Computed values

r2SCAN gives Sc2Co2Ge (C2/c) a plasma frequency of 2.23 eV, an rms electron group velocity at EF of 2.86 ×10⁵ m/s, an interconnect figure of merit ρλ of 30.5 ×10⁻¹⁶ Ω m², a smallest principal plasma frequency of 1.43 eV, a maximum plasma frequency of 2.81 eV and a resistivity scaling figure of merit ρλ for the best axis of 20.3 ×10⁻¹⁶ Ω m².